HSE gives the (101) surface of Mg2GeSe4 (I-42m) (5.2 Å film) an average nearest-neighbor distance ⟨d_NN⟩ of 2.406 Å, a separation of the film's two opposite outermost atomic planes of 3.542 Å and a separation of the closest pair of atoms of 2.364 Å.